Simulation summary

formula & space group & case & method & remark & result \\
\hline
KNa$_{2}$Au$_{3}$As$_{2}$ (potassium sodium gold arsenide) & R$\bar{3}$m & - & SG4 & - & ΔE$_{f}$ -0.36 eV/atom \\
La$_{2}$TiNbGe$_{2}$ (lanthanum titanium niobium germanide) & P$\bar{4}$m2 & ε$_{biax}$ = +2% in the (001) plane, all other strains zero & hybrid DFT (HSE06) & - & lowest zone-center optical phonon frequency (negative if imaginary) 78.86 cm⁻¹ \\
PbCl4 & I-42m & at 3 GPa & HSE06+BSE & - & binding energy of the lowest zero-momentum exciton 0.782 eV; photon energy of the first optically allowed exciton resonance 2.118 eV \\
Heusler MnCo$_{2}$Ge & - & (001) in-plane biaxial strain of -1.5% & DFT (r2SCAN) & - & density 8.990 g/cm3; average nearest-neighbor distance ⟨d$_{NN}$⟩ 2.451 angstrom; minimum first-shell distance around Co 2.451 angstrom; maximum first-shell Co–neighbour separation r$_{max}$ 2.451 angstrom; out-of-plane strain ε$_{⊥}$ for the (001) orientation 1.709 % \\
YOs & P63/mmc & - & DFT (LDA) & - & V/N 22.3 Å^3/atom \\
Zr3Pt3Ge2C & I-4m2 & - & PET-OMAD-S (machine-learned potential) & - & ΔE$_{f}$ -0.48 eV/atom \\
InGaAlAs3 & Cc & - & MACE-MPA-0 (machine-learned potential) & - & bulk modulus K 62 GPa \\
SnGe & Pmma & at 4 GPa & WC & - & density of states N(E) averaged over approximately E$_{F}$ ± 0.2 eV 0.078 states/eV per atom \\
InBi3Sb4O12 & P1 & - & DFT (r2SCAN) & - & density 6.792 g/cm3; average nearest-neighbor distance ⟨d$_{NN}$⟩ 2.020 angstrom; cell parameter along the b axis 5.607 angstrom; c-axis lattice parameter 12.21 angstrom; average distance from Bi to its 5 nearest neighbors 2.289 angstrom; average distance from In to its 5 nearest neighbors 2.134 angstrom \\
SrSn$_{2}$ intermetallic & P$\bar{3}$m1 & - & DFT (PBEsol) & - & V/N 31.9 Å^3/atom \\
TeAsCl & P3m1 & - & BEEF-vdW & - & lowest zone-center optical phonon frequency (negative if imaginary) 81.13 cm⁻¹ \\
hcp Fe & - & sheared by +0.75% between the [0001] and [1$\bar{1}$00] axes & MEAM (force field) & - & lowest zone-center optical phonon frequency (negative if imaginary) 127.1 cm⁻¹ \\
BaInAlGe$_{2}$ (barium indium aluminum germanide) & P3m1 & - & hybrid DFT (HSE06) & without LO-TO splitting & highest-frequency Γ mode without LO–TO splitting 259 cm⁻¹ \\
NiTa$_{2}$O$_{6}$ (nickel tantalum oxide) & C2/m & - & PET-OMat-S (machine-learned potential) & without LO-TO splitting & highest-frequency Γ mode without LO–TO splitting 838 cm⁻¹ \\
La$_{3}$MgN (lanthanum magnesium nitride) & P4/mmm & at the lattice parameters of La$_{3}$ZnN & DFT (r2SCAN) & - & ρλ figure of merit for c-axis transport 21.62 10⁻¹⁶ Ω m² \\
MgPb$_{2}$SnS$_{4}$ (magnesium lead tin sulfide) & P2/m & - & DFT (PBEsol) & - & bulk modulus K 63 GPa \\